compound  space group  system  method  remark  γ$_{surf}$ [J m-2]
rhombohedral rubidium molybdenum nitride (Rb$_{3}$Mo$_{2}$N$_{5}$)  R-3c, no. 167  (10-11) slab  DFT-r2SCAN  perhaps lowered by a distortion  0.69
orthorhombic KTlBaZn$_{2}$Si$_{2}$Te$_{8}$(100) surface  P222, no. 16  -  DFT-r2SCAN  -  0.20
Rb4Hf4Ge3O16  P-4  (100) surface  DFT-r2SCAN  perhaps lowered by a distortion  0.56
PoTe  P2  (210) surface  r2SCAN+rVV10  -  0.31